First-principles data

HSEsol predicts that Hg1 O2 Yb1 (#13) has a calculated E_g (direct) of 0.82 eV, a crystal density of 10.15 g/cm3 and an energy relative to competing phases of 201 meV per atom. r²SCAN gives Ag4 Ti1 (1 1 0) (#87) a surface formation energy of 1.37 J m-2. r²SCAN fit to orders, Monte Carlo predicts that Cu1 Fe2 S2 Se2 Tl1 (#119) (transition: Néel) has a Néel temperature from energy mapping of 767 K. r²SCAN+rVV10 gives Bi2 Te5 V1 (#2) (remark: the magnetic order is undecided) a maximum local magnetic moment of 1.74 μ_B, a saturation magnetic polarisation J_s of 0.07 T, an abs(P(E_F)) of 6 % and a ferromagnetic stabilization energy relative to the lowest competing magnetic order of 0.0 meV per magnetic atom. r²SCAN predicts that Heusler Pd2MnAl has a ΔE_f of -0.72 eV/atom. r²SCAN gives N4 Nb3 (#60) a ΔE_f of -1.16 eV/atom. r²SCAN gives SrSiH6 (C2/c) a calculated E_g (direct) of 3.17 eV. r²SCAN predicts that Si3 Ti2 Y2 (#15) has a maximum local magnetic moment of 1.08 μ_B, a saturation magnetic polarisation J_s of 0.15 T, an abs(P(E_F)) of 10 % and a ferromagnetic stabilization energy relative to the lowest competing magnetic order of 5 meV per magnetic atom. r²SCAN predicts that PrH3 (C2/m) has a modulus of rigidity of 53 GPa and a Young modulus of 130 GPa. r²SCAN+U gives Ba1 Ni2 O6 Si1 (#11) a V/N of 13.2 Å3/atom. r²SCAN+rVV10 predicts that YBiSnO6 (P-1) has a V/N of 12.7 Å3/atom. r²SCAN gives Au2TaF3 (C2/c) a crystal density of 10.75 g/cm3, an energy relative to competing phases of 63 meV per atom, an E_coh of 4.94 eV/atom and a D(E_F) of 0.14 per eV per atom.